Calculated properties

Task: estimate the r2SCAN+rVV10 result for tetragonal (P42/nmc) HfO2 with La on 6.25% of the cation sites and F on 3.12% of the anion sites (stress-free, one quasi-random Hf30La2O62F2 cell) (remark: the tetragonal cell is distorted, and is tetragonal only on average).
Answer: Z*(La), mean 4.21 e, Z*(Hf), mean 5.24 e, Z*(O), mean -2.62 e and Z*(F), mean -1.58 e